DFT results

PET-MAD-S 1.6 (machine-learned potential) run on InGa2BAs4 in R3m, rhombohedral, -2.4% biaxial strain in (0001), no Poisson relaxation finished: total energy per atom referenced to zero strain = 13.18 meV atom⁻¹, mean in-plane stress σ∥ (positive = tensile) = -4.269 GPa
PBEsol run on MgZn4SSe4 in I-4m2, tetragonal, ε_[001] = -1%, uniaxial finished: total energy per atom referenced to zero strain = 0.322 meV atom⁻¹, uniaxial tensile stress (negative in compression) = -0.454 GPa
r²SCAN run on NaLiTa2S4 in P-3m1, trigonal, -1.5% equibiaxial strain in (0001) finished: total energy per atom referenced to zero strain = 5.717 meV atom⁻¹, mean in-plane stress σ∥ (positive = tensile) = -3.744 GPa
PBEsol run on PdP2 in C2/c, monoclinic, ε_[001] = -2.4%, uniaxial finished: total energy per atom referenced to zero strain = 9.217 meV atom⁻¹, uniaxial tensile stress (negative in compression) = -7.374 GPa
MACE-MPA-0+D3(BJ) (machine-learned potential) run on CaMgVI6 in P312, trigonal, +1% equibiaxial strain in (0001) finished: total energy per atom referenced to zero strain = 1.126 meV atom⁻¹, mean in-plane stress σ∥ (positive = tensile) = 0.492 GPa
HSE06 run on Ge13C in I-4m2, tetragonal, +1% equibiaxial strain in (001) finished: total energy per atom referenced to zero strain = 1.992 meV atom⁻¹, mean in-plane stress σ∥ (positive = tensile) = 1.486 GPa
r²SCAN run on LiIrSe2 in R-3m, rhombohedral, +3% equibiaxial strain in (11-20) finished: total energy per atom referenced to zero strain = 11.69 meV atom⁻¹, mean in-plane stress σ∥ (positive = tensile) = 3.229 GPa
LDA run on cubic BAs in F-43m, cubic, uniaxial ε_[001] = +3%, ε⊥ = 0 finished: total energy per atom referenced to zero strain = 10.29 meV atom⁻¹, uniaxial tensile stress (negative in compression) = 8.404 GPa
vdW-DF-C09 run on Al3NPAs in Imm2, +0.5% uniaxial strain along [010] finished: total energy per atom referenced to zero strain = 0.177 meV atom⁻¹, uniaxial tensile stress (negative in compression) = 0.648 GPa
LDA run on Sr2AsCl in R-3m, rhombohedral, +3% biaxial strain in (0001), no Poisson relaxation finished: total energy per atom referenced to zero strain = 13.95 meV atom⁻¹, mean in-plane stress σ∥ (positive = tensile) = 2.535 GPa
PBEsol run on hexagonal Ga2S3 in P61, hexagonal, +2% biaxial strain in (11-20), no Poisson relaxation finished: total energy per atom referenced to zero strain = 4.972 meV atom⁻¹, mean in-plane stress σ∥ (positive = tensile) = 1.778 GPa
PET-OMat-S (machine-learned potential) run on Sr4Sc4In3Ga in I4mm, -1% uniaxial strain along [110] finished: total energy per atom referenced to zero strain = 0.668 meV atom⁻¹, uniaxial tensile stress (negative in compression) = -0.619 GPa
mBEEF run on Ba2Nb2O7 in C2/m, monoclinic, ε_[010] = -1.5%, uniaxial finished: total energy per atom referenced to zero strain = 0.430 meV atom⁻¹, uniaxial tensile stress (negative in compression) = -0.360 GPa
GFN1-xTB (tight binding) run on SnBi2Se2Te2 in R3m, +0.8% biaxial strain in the (0001) plane finished: total energy per atom referenced to zero strain = 0.660 meV atom⁻¹, mean in-plane stress σ∥ (positive = tensile) = 0.506 GPa
PBEsol run on Ba2MgCdZn2Se6 in C2/m, +1.6% biaxial strain in the (010) plane, other dimensions held finished: total energy per atom referenced to zero strain = 3.006 meV atom⁻¹, mean in-plane stress σ∥ (positive = tensile) = 1.152 GPa
PET-OMAD-S (machine-learned potential) run on SrCu2O2 in I41/amd, tetragonal, +0.5% equibiaxial strain in (001) finished: total energy per atom referenced to zero strain = 0.185 meV atom⁻¹, mean in-plane stress σ∥ (positive = tensile) = 0.413 GPa
PET-OMat-S (machine-learned potential) run on AgBi3S6 in P-1, triclinic, ε_[010] = -0.8%, uniaxial finished: total energy per atom referenced to zero strain = 0.354 meV atom⁻¹, uniaxial tensile stress (negative in compression) = -0.534 GPa
MS1 run on MgIn2GeN4 in I-42m, -1% biaxial strain in the (100) plane finished: total energy per atom referenced to zero strain = 2.022 meV atom⁻¹, mean in-plane stress σ∥ (positive = tensile) = -2.024 GPa
optB88-vdW run on AlBAs2 in P-4m2, tetragonal, -1.5% equibiaxial strain in (001) finished: total energy per atom referenced to zero strain = 4.489 meV atom⁻¹, mean in-plane stress σ∥ (positive = tensile) = -2.636 GPa
PBEsol run on LaAgCdSb2 in P3m1, trigonal, [11-20], [1-100] shear strain component = +1.5% finished: total energy per atom referenced to zero strain = 0.595 meV atom⁻¹, τ_shear = 0.462 GPa
GFN1-xTB (tight binding) run on B2NP in P3m1, trigonal, +1.5% equibiaxial strain in (11-20) finished: total energy per atom referenced to zero strain = 6.936 meV atom⁻¹, mean in-plane stress σ∥ (positive = tensile) = 7.976 GPa
MACE-MPA-0 (machine-learned potential) run on BaHBrCl in Pm, monoclinic, +1% biaxial strain in (001), no Poisson relaxation finished: total energy per atom referenced to zero strain = 1.089 meV atom⁻¹, mean in-plane stress σ∥ (positive = tensile) = 0.614 GPa
r2SCAN+D3(BJ) run on SnS2 in R-3m, rhombohedral, ε_[1-100] = +3%, uniaxial finished: total energy per atom referenced to zero strain = 7.537 meV atom⁻¹, uniaxial tensile stress (negative in compression) = 3.452 GPa
r²SCAN run on AgCuF6 in R-3, rhombohedral, +2.4% equibiaxial strain in (11-20) (remark: doubtful: two programs disagree under PBEsol) finished: total energy per atom referenced to zero strain = 4.370 meV atom⁻¹
r2SCAN+D3(BJ) run on chalcopyrite MgSiAs2 in I-42d, +3% biaxial strain in the (001) plane, other dimensions held finished: total energy per atom referenced to zero strain = 18.98 meV atom⁻¹, mean in-plane stress σ∥ (positive = tensile) = 4.173 GPa
r2SCAN+SOC run on Pb2Sn2SeTe3 in R3m, rhombohedral, +1% biaxial strain in (0001), no Poisson relaxation finished: total energy per atom referenced to zero strain = 1.749 meV atom⁻¹, mean in-plane stress σ∥ (positive = tensile) = 0.851 GPa
MS1 run on chalcopyrite MgGeP2, [100], [001] shear strain component = +2.25% finished: total energy per atom referenced to zero strain = 2.630 meV atom⁻¹, τ_shear = 1.170 GPa
r²SCAN run on CdMgSSe in R3m, +0.75% biaxial strain in the (0001) plane finished: total energy per atom referenced to zero strain = 0.858 meV atom⁻¹, mean in-plane stress σ∥ (positive = tensile) = 0.707 GPa
r2SCAN+D4 run on Mg2HgZn2Te5 in R3m, rhombohedral, [0001], [11-20] shear strain component = +6.75% finished: total energy per atom referenced to zero strain = 6.083 meV atom⁻¹, τ_shear = 0.914 GPa
r²SCAN run on In3Al4P7 in R3m, rhombohedral, ε_[1-100] = +3.6%, uniaxial finished: total energy per atom referenced to zero strain = 10.25 meV atom⁻¹, uniaxial tensile stress (negative in compression) = 4.057 GPa
rigid-ion Morse (force field) run on MgZn2O3 in I4/mmm, tetragonal, -1.6% equibiaxial strain in (001) finished: total energy per atom referenced to zero strain = 5.442 meV atom⁻¹, mean in-plane stress σ∥ (positive = tensile) = -6.177 GPa
PBEsol run on CaZn2P2 in P-3m1, +1.5% uniaxial strain along [11-20] finished: total energy per atom referenced to zero strain = 1.804 meV atom⁻¹, uniaxial tensile stress (negative in compression) = 2.070 GPa